{"compound": "a-SiO2 with a surface OH coverage of 4.1 per nm²", "system": "reaction O-H* + Hf(OiPr)4 → O-Hf(OiPr)3* + iPrOH (Hf(OiPr)4 = tetraisopropoxohafnium) at a full inhibitor layer of bis(dimethylamino)dimethylsilane (bound by SiMe2(NMe2)2 + H* → SiC4H12N* + C2H7N; 2.1 per nm²), at a gas pressure of 10 Pa, in a 1.45 nm² simulation cell", "method": "transition-state theory on r²SCAN+rVV10", "remark": "not checked against measurements; an unconfirmed saddle; one patch of a glass that a learned potential made; the slab has a lower form; with estimated vibrations", "Arrhenius activation energy of the reaction from the adsorbed state (250 °C) [eV]": 0.90, "log10 of the prefactor of the reaction from the adsorbed state in s⁻¹ (250 °C)": 13.1, "log10 of the rate constant of the reaction from the adsorbed state in s⁻¹ (250 °C)": 4.5, "log10 of the reverse rate constant in s⁻¹ (250 °C)": 6.5, "log10 of the reaction probability per collision (250 °C)": -7.1}